amorphous Al2O3 with 7.2 OH per nm², reaction [C5H7O2]* + Mo(NMe2)4 → NMe2* + [C5H7O2]Mo(NMe2)3* (Mo(NMe2)4 = tetrakis(dimethylamido)molybdenum) at a full inhibitor layer of acetylacetone (enol) (bound by Hacac + OH* → C5H7O2* + H2O; 3.6 per nm²), less one molecule per cell,, 1.11 nm² cell / HSE06-D3(BJ)//r2SCAN+rVV10 (remark: not checked against measurements; a higher saddle may lie on the way; an unconfirmed saddle; one patch of a glass that a learned potential made; the slab has a lower form) / ETS relative to the separated reactants 2.06 eV / Ea from the adsorbed state 2.85 eV
clean Ru(0001) surface, reaction [CH3O3S]* + Ru(EtCp)2 → EtCp* + [CH3O3S]Ru(EtCp)* (Ru(EtCp)2 = bis(ethylcyclopentadienyl)ruthenium) at a full inhibitor layer of methanesulfonic acid (bound by MeSO3H → CH3SO3* + ½ H2; 5.7 per nm²), less one molecule per cell,, 1.57 nm² cell / rev-vdW-DF2//r2SCAN+rVV10 (remark: not checked against measurements; from a constrained structure, not a true saddle) / ETS relative to the separated reactants 6.79 eV / Ea from the adsorbed state 7.51 eV
pristine TiN(100), reaction Mo(C6H6)2 → C12H11Mo* + H* (by C-H scission, on the surface's metal atoms) at a full inhibitor layer of aniline (bound by aniline → C6H6N* + ½ H2; 4.5 per nm²), less one molecule per cell,, 1.78 nm² cell / r2SCAN+rVV10 (remark: not checked against measurements; a structure isn't fully relaxed; other bonds change too) / ETS relative to the separated reactants 0.31 eV / increase in TS energy caused by the inhibitor, relative to the uninhibited surface, each at its best site -0.01 eV / ΔE, separated reactants → adsorbed products 0.23 eV
amorphous SiO2 with 4.1×10¹⁴ OH/cm², reaction [C2H3O2]* + Ru(EtCp)(NC4H4) → EtCp* + [C2H3O2]Ru(NC4H4) (Ru(EtCp)(NC4H4) = (ethylcyclopentadienyl)(pyrrolyl)ruthenium) at a full inhibitor layer of acetic acid (bound by AcOH + OH* → C2H3O2* + H2O; 3.4 per nm²), less one molecule per cell,, 1.45 nm² cell / ωB97M-V//r2SCAN+rVV10 (remark: not checked against measurements; from a constrained structure, not a true saddle; one patch of a glass that a learned potential made; the slab has a lower form) / ETS relative to the separated reactants 2.59 eV / Ea from the adsorbed state 3.64 eV
clean W(110) surface, reaction HfCp(OMe)3 → C8H13HfO3* + H* (by C-H scission; HfCp(OMe)3 = (cyclopentadienyl)trimethoxohafnium) at a full inhibitor layer of acetic acid (bound by AcOH → C2H3O2* + ½ H2; 7.4 per nm²), less one molecule per cell,, 1.48 nm² cell / r2SCAN+rVV10 (remark: not checked against measurements) / ETS relative to the separated reactants 1.30 eV / Ea from the adsorbed state 1.73 eV / increase in TS energy caused by the inhibitor, relative to the uninhibited surface, each at its best site 4.59 eV
amorphous HfO2 with 6.7×10¹⁴ OH/cm², reaction O-H* + Ru(EtCp)2 → O-Ru(EtCp)* + EtCpH (Ru(EtCp)2 = bis(ethylcyclopentadienyl)ruthenium) at a full inhibitor layer of acetylacetone (enol) (bound by Hacac + OH* → C5H7O2* + H2O; 3.3 per nm²), 1.19 nm² cell / r2SCAN+rVV10 (remark: not checked against measurements; a higher saddle may lie on the way; a surface atom is drawn up, over an unknown barrier; an unconfirmed saddle; one patch of a glass that a learned potential made) / ETS relative to the separated reactants 3.69 eV / increase in TS energy caused by the inhibitor, relative to the uninhibited surface, each at its best site 3.01 eV
clean Cu(111) surface, reaction C5HF6O2* + H2 → Hhfac + H* at a full inhibitor layer of hexafluoroacetylacetone (enol) (bound by Hhfac → C5HO2F6* + ½ H2; 2.7 per nm²), 1.48 nm² cell / rev-vdW-DF2//r2SCAN+rVV10 (remark: r2SCAN+rVV10 missed its lab check on layers' densities and losses; a lower path may exist) / ETS relative to the separated reactants 0.56 eV / largest step barrier relative to a minimum on the path 0.40 eV
clean Mo(110) surface, reaction Mo(CO)6 → Mo(CO)5* + CO* at a full inhibitor layer of 1-hexyne (bound by BuCCH → C6H9* + ½ H2; 5.9 per nm²), 1.54 nm² cell / r2SCAN+rVV10 (remark: not checked against measurements; from a constrained structure, not a true saddle) / ETS relative to the separated reactants 5.45 eV / Ea from the adsorbed state 5.81 eV / increase in TS energy caused by the inhibitor, relative to the uninhibited surface, each at its best site 10.77 eV